First-principles data

AlB2-type HfB2 (space group P6/mmm), after r2SCAN structural relaxation
functional: PBEsol + Boltzmann transport with a constant mean free path
remark: not checked against measurements
transverse orbital magnetoresistance Δρ/ρ (averaged over three axes, with field times mean free path at 100 T nm): 1.8 %
transverse orbital magnetoresistance Δρ/ρ (averaged over three axes, with field times mean free path at 1000 T nm): 75 %
longitudinal orbital magnetoresistance Δρ/ρ (averaged over three axes, with field times mean free path at 100 T nm): 1.5 %
longitudinal orbital magnetoresistance Δρ/ρ (averaged over three axes, with field times mean free path at 1000 T nm): 44 %

atomic H adsorbed on Si(100)-(2×1), with one H on each dimer atom, coverage of 0.85 nm⁻²
functional: r2SCAN+rVV10
remark: a bond of the surface opens
net Bader charge on the adsorbate: -0.67 e
vacuum level shift on adsorption: 0.00 eV
magnitude of the adsorbate's Hirshfeld spin moment: 0.01 μB

isolated Pt atom on defective free-standing ML 1T-HfSe2 (one V_Se, upper Se sublayer), adatom arriving from the upper side, at its relaxed position, 47-atom periodic layer
functional: HSE06+rVV10 on r2SCAN+rVV10 geometries
highest filled level relative to the vacuum (on the atom's side): -6.21 eV
lowest empty level relative to the vacuum (on the atom's side): -4.72 eV

pristine W(110), CF3COOH adsorbed, 1.13 nm² of surface per supercell
functional: r2SCAN+rVV10
shortest distance from the molecule's C to the surface's W: 2.20 Å
shortest distance from the molecule's O to the surface's W: 2.13 Å
elongation of the molecule's most stretched C-O bond on adsorption: 20 %
net Bader charge of the adsorbed molecule: -1.18 e

gas-phase reaction SiCl3CH2CHCH2 → CH2CHCH2Cl + SiCl2
functional: transition-state theory on ωB97M-V//PBE0-D3(BJ) with Lindemann falloff
remark: this method missed its lab check on main-group rates
log10 of the rate constant in s⁻¹ (300 °C, in 100 Pa of N2): -17.6

gas-phase reaction Ga(NMe2)2(OH) → Ga(NMe2)(OH) + NMe2
functional: a collision-limit estimate on r2SCAN-D4//PBE0-D3(BJ)
remark: not checked against measurements
log10 of an upper bound on the high-pressure rate constant in s⁻¹ (200 °C): -10.3
log10 of an upper bound on the high-pressure rate constant in s⁻¹ (300 °C): -5.1
log10 of an upper bound on the high-pressure rate constant in s⁻¹ (400 °C): -1.5

polar Pca2₁ Hf0.5Zr0.5O2 containing Mg on 6.25% of cation sites together with compensating O-site vacancies on 3.12% of O sites, zero stress, single Hf15Zr15Mg2O62 SQS cell, homogeneous polarization switching with polar and spacer layers interchanged
functional: PBEsol
remark: the same calculation in r2SCAN+rVV10 missed its lab check; real films switch at far lower fields
intrinsic coercive field from the path's steepest slope (forward): 9.3 MV/cm
intrinsic coercive field from the path's steepest slope (backward): 4.9 MV/cm

gas-phase dissociation Ru(Me-amd)2(CO)⁺ → Ru(Me-amd)2⁺ + CO, Me-amd: N,N'-dimethylacetamidinato
functional: ωB97M-V//ωB97X-D3(BJ)
remark: not checked against measurements; a ground state's spin is unsure
dissociation energy at 0 K: 1.24 eV

silylation channel of the gas-phase WF6 + SiH4 reaction leading to W(SiH3)F5 + HF
functional: ωB97X-D3(BJ)
reaction entropy at 298 K and 1 bar: 35.5 J/(mol K)
zero-point contribution to the reaction enthalpy: 1.4 kJ/mol

aqueous conversion of [Sn(OH)2(H2O)4]²⁺ (octahedral, singlet) to [Sn(OH)2(H2O)5]²⁺ (pentagonal bipyramidal, singlet), reaction balanced with liquid water
functional: r2SCAN-D4/SMD//B3LYP-D4 with no outer waters
remark: not checked against measurements
standard Gibbs energy change at 25 °C: 8.3 kJ/mol

ferroelectric orthorhombic HfO2, selenium at the oxygen position, lattice site of multiplicity 4 and Wyckoff letter a, bonded to 3 Hf and 1 O, bond lengths averaging 2.21 Å
functional: HSE06
remark: the host's gap may be too narrow
transition level above valence band (+4/+2): 1.38 eV
transition level below conduction band (+4/+2): 4.70 eV
transition level above valence band (+2/0): 2.07 eV
transition level below conduction band (+2/0): 4.00 eV

non-crystalline In–Ga–Zn oxide with [In]:[Ga]:[Zn] = 3:1:1, Ga atom (neighbours O at 1.87, 1.90, 1.92 and 2.02 Å; H at 1.67 Å; nearest metal Zn at 2.92 Å; 1.68 Å from the defect) at an O vacancy holding one H (charge +1; as H on metal; the missing O was bonded to 3 In and 1 Ga; nearest metals Ga at 1.7 Å, In at 2.3 Å, In at 2.6 Å, In at 2.7 Å and In at 3.3 Å)
functional: r2SCAN
remark: not checked against measurements; a learned potential made the glass; without the cell's charged background, about 0.2 eV higher per unit of positive charge; with the core hole its sign may differ
initial-state Ga 1s binding-energy shift (relative to its element's mean in the defect-free film): 0.12 eV
initial-state Ga 1s binding-energy shift (relative to the same atom without the defect): 0.06 eV

Ca-Ge co-doped wurtzite GaN with 8.33% Ca and 8.33% Ge on the cation sites, zero pressure, one Ga40Ca4Ge4N48 SQS, single-domain state
functional: r2SCAN
remark: the same calculation in r2SCAN+rVV10 missed its lab check
piezoelectric constant d33: 3.2 pm/V
piezoelectric constant d31: -1.6 pm/V
piezoelectric constant d15: -3.8 pm/V
piezoelectric constant d33,f of a clamped film (along c): 2.24 pm/V

InGaZnO4 with an amorphous structure, O atom (bonded to 2 Ga and 1 Zn; 2.65 Å from the defect) at interstitial H (charge -1; as H on metal; nearest metals Zn at 1.7 Å, Zn at 1.8 Å, Ga at 3.0 Å, Ga at 3.0 Å and Zn at 3.2 Å)
functional: HSE06 on r2SCAN geometries
remark: such values missed their lab check; a learned potential made the glass; usually not the lowest form at this charge
quadrupole coupling C_Q of ¹⁷O: 4.98 MHz

anion dissociation (CoFCl⁻ → CoCl⁻ + F, gas phase)
functional: ωB97M-V//ωB97X-D3(BJ)
remark: not checked against measurements
dissociation energy at 0 K: 5.92 eV

amorphous Al2O3 film surface with an areal OH density of 7.2/nm², reaction O-[C4H12NSi]* + WCl5 → O-WCl4* + [C4H12NSi]Cl at a full inhibitor layer of bis(dimethylamino)dimethylsilane (bound by SiMe2(NMe2)2 + H* → SiC4H12N* + C2H7N; 1.8 per nm²), less one molecule per cell,, 1.11 nm² of surface per supercell
functional: r2SCAN+rVV10
remark: not checked against measurements; one patch of a glass that a learned potential made; other bonds change too; the slab has a lower form
reaction energy (from the separated reactants to the adsorbed products): -1.26 eV
reaction energy (from the separated reactants to the separated products): -0.83 eV